Q: What does GGA-PBEsol give for a 3-atom bismuth nucleus on the surface of monolayer MoSe2 (minimum-energy configuration found, non-reacted with the surface) (remark: the same calculation in r2SCAN+rVV10 missed its lab check)?
A: The cluster binding energy per atom vs. separated adatoms on the surface (positive = bound) is 1.68 eV, the binding energy of one atom to the rest of the adsorbed cluster, relative to an isolated adatom (positive if bound) is 2.41 eV and the cluster binding energy per atom with respect to atoms in vacuum (> 0 if bound) is 2.03 eV.

Task: estimate the HSE06 hybrid DFT result for interstitial molybdenum (Mo(i)) in alpha-gallium nitride (charge +1, spin 1/2, about C3v symmetry, nucleus: Ga with 4 N at 1.93 to 1.95 Å, 3.78 Å from the atom with the most spin, mean of 3 alike) (remark: the isotropic part lacks core polarization).
Answer: Fermi contact term for ⁶⁹Ga 26.4 MHz and axial hyperfine coupling constant b of ⁶⁹Ga (with A∥ = a + 2b) 1.78 MHz